Q: What does optB88-vdW//r2SCAN+rVV10 give for the reaction C7H5O2* → C7H5O* + O* at a full inhibitor layer of benzoic acid (bound by PhCOOH → C7H5O2* + ½ H2; 5.4 per nm²) on clean Cu(111) surface (lateral cell area: 1.48 nm²) (remark: r2SCAN+rVV10 missed its lab check on layers' densities and losses; other bonds change too)?
A: The activation energy is 2.38 eV.